Calculated properties

Crystal; Symmetry; Method; Remark; Formation energy referenced to the R-3m phases of LaY2Ni9 and LaY2Fe9 [meV per atom]
LaY2Fe2Ni7; C2; BEEF-vdW; doubtful: it includes the strain energy of another functional's geometry; 12.10